Computed values

CHGNet 0.3.0 (machine-learned potential) predicts that a two-dimensional (2D) nanosheet of SnSSe (biaxial in-plane strain ε = -1%) has a ΔE vs. the undeformed cell of 0.708 meV/atom and an average in-plane stress (tensile positive) of -0.275 N/m.
PET-OMAD-S (machine-learned potential) gives ordered Ga0.5Al0.5 (space group #166) ((0001) plane strained biaxially by -1%) a ΔE vs. the undeformed cell of 0.823 meV/atom and an average in-plane normal stress (+ tensile, − compressive) of -0.796 GPa.
PBEsol predicts that In5AlP3As3 (space group P3m1) (+3.6% shear strain between [11-20] and [1-100]) has a ΔE vs. the undeformed cell of 3.618 meV/atom and a shear stress component of 1.240 GPa.
PET-MAD-S 1.6 (machine-learned potential) predicts that ZrWTe8 (space group #89) ((110) plane strained biaxially by -2%) has a ΔE vs. the undeformed cell of 5.191 meV/atom and an average in-plane normal stress (+ tensile, − compressive) of -1.427 GPa.
r2SCAN+rVV10 gives ordered W0.25Mo0.75S1.75Se0.25 (space group #156) ((0001) plane strained biaxially by +2%) a ΔE vs. the undeformed cell of 12.62 meV/atom and an average in-plane normal stress (+ tensile, − compressive) of 5.333 GPa.
r2SCAN predicts that ordered SnS0.25Se0.5Te0.25 (space group #47) (applied [001]–[010] shear of +6.75%) has a ΔE vs. the undeformed cell of 4.026 meV/atom and a shear stress component of 0.666 GPa.
PET-MAD-S 1.6 (machine-learned potential) predicts that PtNiAlAs (space group #31) ((001) in-plane biaxial strain of +1.5%, no out-of-plane cell relaxation) has a ΔE vs. the undeformed cell of 6.232 meV/atom and an average in-plane normal stress (+ tensile, − compressive) of 4.343 GPa.
PET-OMAD-S (machine-learned potential) predicts that InGa6Sb7 (space group #160) (uniaxial strain ∥ [11-20]: -1%) has a ΔE vs. the undeformed cell of 0.601 meV/atom and a longitudinal stress in uniaxial tension (+) or compression (−) of -0.652 GPa.
PBE predicts that Pb2GeSe3 (space group P-3m1) (+3.6% shear strain between [0001] and [1-100]) has a ΔE vs. the undeformed cell of 4.867 meV/atom and a shear stress component of 1.557 GPa.
PET-OMAD-S (machine-learned potential) gives SnPbSeTe (space group P4/mmm) (-1.5% uniaxial strain along [001]) a ΔE vs. the undeformed cell of 2.774 meV/atom and a longitudinal stress in uniaxial tension (+) or compression (−) of -2.033 GPa.
PBEsol predicts that Bi2AuCuS4 (space group #6) ((001) plane strained biaxially by -1.5%) has a ΔE vs. the undeformed cell of 3.492 meV/atom and an average in-plane normal stress (+ tensile, − compressive) of -1.611 GPa.
MACE-MPA-0 (machine-learned potential) gives GeSi5N8 (space group Pm) (-0.75% biaxial strain in the (100) plane) a ΔE vs. the undeformed cell of 1.707 meV/atom and an average in-plane normal stress (+ tensile, − compressive) of -3.389 GPa.
PET-MAD-S 1.6 (machine-learned potential) predicts that ordered Hf0.5Zr0.5WMo (space group #44) ((001) plane strained biaxially by +2.25%) has a ΔE vs. the undeformed cell of 14.34 meV/atom and an average in-plane normal stress (+ tensile, − compressive) of 5.493 GPa.
PBE gives Mg2CdIn2SiO8 (space group Cm) (+0.8% biaxial strain in the (001) plane) a ΔE vs. the undeformed cell of 0.891 meV/atom and an average in-plane normal stress (+ tensile, − compressive) of 1.576 GPa.
PBEsol gives thortveitite-type In2Ge2O7 (space group #12) (uniaxially strained by +1% along [001], zero transverse strain) a ΔE vs. the undeformed cell of 0.815 meV/atom and a longitudinal stress in uniaxial tension (+) or compression (−) of 2.033 GPa.
r2SCAN predicts that GeTi3O8 (space group #149) (uniaxial strain ∥ [0001]: -1.5%) has a ΔE vs. the undeformed cell of 1.262 meV/atom and a longitudinal stress in uniaxial tension (+) or compression (−) of -0.993 GPa.